Simulation summary

zincblende silicon carbide, Mn_i, +2 charge state with 5 unpaired e⁻ by DFT (r2SCAN) → Mn–C distance to the 4 nearest C neighbors 1.96 angstrom, Mn–C stretching force constant for the 4 nearest C neighbors 12.6 eV/Å², Mn–Si distance to the 6 nearest Si neighbors 2.34 angstrom, Mn–Si stretching force constant for the 6 nearest Si neighbors 7.6 eV/Å²